TASK predicts that the O interstitial at the SiO<sub>2</sub>/Si<sub>0.75</sub>Ge<sub>0.25</sub>(110) interface (Si<sub>0.75</sub>Ge<sub>0.25</sub> strained to Si) (0.6 Å into the Si0.75Ge0.25 from interface 1, bonded to 2 Si at charge 0) (remark: one site in one model; shallow levels aren't counted) has a stable charge across the gap of Si0.75Ge0.25 of 0.00 e.